First-principles data

Compound & System & Theory & Remark & Result \\
\hline
bare Pt(111) & ordered monolayer of the carboxylic acid C7H5F9O2 (R-COOH → RCOO* + ½ H2, R = 1H,1H,2H,2H-perfluorohexyl), 3 molecules per nm², 1 per cell & rev-vdW-DF2 & - & number of gauche bonds in the tails 0 per cell; mean number of bonds to the surface 2 per molecule; mean bond length from the molecule's O to the surface's Pt 2.11 Å \\
bare Ir(111) & ordered monolayer of the carboxylic acid C12H24O3 (R-COOH → RCOO* + ½ H2, R = 11-hydroxyundecyl), 3.93 molecules per nm², 1 per cell & rev-vdW-DF2 & - & number of gauche bonds in the tails 0 per cell; mean number of bonds to the surface 2 per molecule; mean bond length from the molecule's O to the surface's Ir 2.11 Å \\
bare (10$\bar{1}$0)-oriented GaN surface & ordered monolayer of the sulfonic acid C10H5F17O3S (R-SO3H → RSO3* + H*, R = 1H,1H,2H,2H-perfluorodecyl, H* on a surface anion), 2.43 molecules per nm², 2 per cell & rev-vdW-DF2 & - & number of gauche bonds in the tails 1 per cell; mean number of bonds to the surface 2 per molecule; mean bond length from the molecule's O to the surface's Ga 2.01 Å \\
bare rutile SnO$_{2}$(110) & ordered monolayer of the phosphonic acid C11H25O3P (R-PO(OH)2 → RPO3H* + H*, R = undecyl, H* on a surface anion), 2.33 molecules per nm², 1 per cell & rev-vdW-DF2 & sensitive to the slab's thickness; protons moved, so the layer isn't quite the equation's product & number of gauche bonds in the tails 0 per cell; mean number of bonds to the surface 2 per molecule; mean bond length from the molecule's O to the surface's Sn 2.06 Å \\
clean Ni(111) & ordered monolayer of the carboxylic acid C13H26O2 (R-COOH → RCOO* + ½ H2, R = dodecyl), 3.85 molecules per nm², 1 per cell & rev-vdW-DF2 & - & number of gauche bonds in the tails 0 per cell; mean number of bonds to the surface 2 per molecule; mean bond length from the molecule's O to the surface's Ni 1.94 Å \\
bare Ag(111) & ordered monolayer of the carboxylic acid C11H5F17O2 (R-COOH → RCOO* + ½ H2, R = 1H,1H,2H,2H-perfluorodecyl), 2.78 molecules per nm², 1 per cell & rev-vdW-DF2 & - & number of gauche bonds in the tails 0 per cell; mean number of bonds to the surface 3 per molecule; mean bond length from the molecule's O to the surface's Ag 2.38 Å \\
bare Co(0001) & ordered monolayer of the phosphonic acid C10H6F17O3P (R-PO(OH)2 → RPO3* + H2, R = 1H,1H,2H,2H-perfluorodecyl), 3.81 molecules per nm², 2 per cell & rev-vdW-DF2 & - & number of gauche bonds in the tails 0 per cell; mean number of bonds to the surface 4.5 per molecule; mean bond length from the molecule's O to the surface's Co 2.07 Å \\